Computed values

With r2SCAN+rVV10, we obtain for a shorted parallel-plate capacitor made of (0001)-oriented WZ Al0.67Sc0.33N and (111)-oriented, titanium-terminated TiN electrodes (8 cation planes thick, ordered alloy with zigzag chains of the rarer cation, rock-salt TiN strained to fit the film, abrupt single-domain model, polarized from bottom to top, with one added H atom in the layer of cation plane 6 from the bottom, one per 55 Å², neutral cell, planes counted from the interface that the polarization points away from) (remark: not checked against measurements; the electrode is strained by up to 5.6%) a defect-induced band shift relative to the Fermi level in cation plane 1 of -0.06 eV, a defect-induced band shift relative to the Fermi level in cation plane 2 of -0.24 eV, a defect-induced band shift relative to the Fermi level in cation plane 3 of -0.43 eV, a defect-induced band shift relative to the Fermi level in cation plane 4 of -0.56 eV, a defect-induced band shift relative to the Fermi level in cation plane 5 of -0.69 eV and a defect-induced band shift relative to the Fermi level in cation plane 6 of -0.89 eV.
With r2SCAN+rVV10, we obtain for ferroelectric orthorhombic (Pca2_1) HfO2(001) sandwiched between RuAl(110) electrodes under short-circuit conditions (8 cation planes thick, CsCl-type RuAl strained to fit the film, abrupt single-domain model, polarization counted from cubic fluorite, polarized from bottom to top, with one O moved from the film's outermost layer into the electrode at the top interface, one per 79 Å², neutral cell, planes counted from the interface that the polarization points away from) (remark: not checked against measurements) a defect-induced band shift relative to the Fermi level in cation plane 1 of -0.04 eV, a defect-induced band shift relative to the Fermi level in cation plane 2 of -0.07 eV, a defect-induced band shift relative to the Fermi level in cation plane 3 of -0.10 eV, a defect-induced band shift relative to the Fermi level in cation plane 4 of -0.13 eV, a defect-induced band shift relative to the Fermi level in cation plane 5 of -0.18 eV and a defect-induced band shift relative to the Fermi level in cation plane 6 of -0.25 eV.
With r2SCAN+rVV10, we obtain for the short-circuited TiN(111)/Pca2_1-Hf0.5Zr0.5O2(001)/TiN(111) heterostructure with each electrode terminated by its Ti plane (8 cation planes thick, ordered alloy, rock-salt TiN strained to fit the film, abrupt single-domain model, polarization counted from cubic fluorite, polarized from bottom to top, with one O vacancy in the outermost layer at the top interface, one per 79 Å², neutral cell, planes counted from the interface that the polarization points away from) (remark: not checked against measurements; the film became distorted at an interface) a defect-induced band shift relative to the Fermi level in cation plane 1 of 0.01 eV, a defect-induced band shift relative to the Fermi level in cation plane 2 of 0.05 eV, a defect-induced band shift relative to the Fermi level in cation plane 3 of 0.08 eV, a defect-induced band shift relative to the Fermi level in cation plane 4 of 0.11 eV, a defect-induced band shift relative to the Fermi level in cation plane 5 of 0.14 eV and a defect-induced band shift relative to the Fermi level in cation plane 6 of 0.16 eV.